ReMoN₂O₂ [Pc, no. 7], at 2 GPa by LDA => electronic density of states near the Fermi level (within about 0.4 eV) 0.319 states/eV per atom
orthorhombic MnAl₆ by MS2 => electronic density of states near the Fermi level (within about 0.4 eV) 0.285 states/eV per atom
WMoSeTe3 [Pm], -1% biaxial strain in the (001) plane by PBE+D3(BJ) => electronic density of states near the Fermi level (within about 0.4 eV) 0.316 states/eV per atom, energy difference ΔE with respect to the unstrained lattice 1.940 meV/atom, average in-plane stress (tensile positive) -1.383 GPa
HfZrCN [Pmn2₁, no. 31] by r2SCAN => electronic density of states near the Fermi level (within about 0.4 eV) 0.299 states/eV per atom
hexagonal manganese antimonide, no spin by AM05 => electronic density of states near the Fermi level (within about 0.4 eV) 1.143 states/eV per atom
Ru₂CoPdSi₈ [P4mm, no. 99] by r2SCAN => electronic density of states near the Fermi level (within about 0.4 eV) 0.406 states/eV per atom
Ta2VNb3C6 [C2/m] by r2SCAN => electronic density of states near the Fermi level (within about 0.4 eV) 0.368 states/eV per atom
Co₅SbO₁₂ [C2/m, no. 12], +2.25% shear strain between [010] and [001] by PBE+D3(BJ) => electronic density of states near the Fermi level (within about 0.4 eV) 0.619 states/eV per atom, spin polarisation in the vicinity of the Fermi level -68.59 %, maximum site-projected spin moment 0.678 Bohr magnetons, energy difference ΔE with respect to the unstrained lattice 0.217 meV/atom, shear stress 0.285 GPa
Mo₃ReS₈ [Pmm2, no. 25], +0.5% uniaxial strain along [010] by optB88-vdW => electronic density of states near the Fermi level (within about 0.4 eV) 0.242 states/eV per atom
Fe8Co7Ni [P4/mmm], at 3 GPa by PBE (remark: doubtful) => electronic density of states near the Fermi level (within about 0.4 eV) 0.813 states/eV per atom, spin polarisation in the vicinity of the Fermi level -60.16 %
SnFeGe [Ima2, no. 46], spins ferromagnetic by LDA (VWN) => electronic density of states near the Fermi level (within about 0.4 eV) 0.650 states/eV per atom, spin polarisation in the vicinity of the Fermi level -31.69 %, maximum site-projected spin moment 1.282 Bohr magnetons
Ti2Nb3VN6 [Cm] by WC => electronic density of states near the Fermi level (within about 0.4 eV) 0.464 states/eV per atom, spin polarisation in the vicinity of the Fermi level 1.37 %, maximum site-projected spin moment 0.467 Bohr magnetons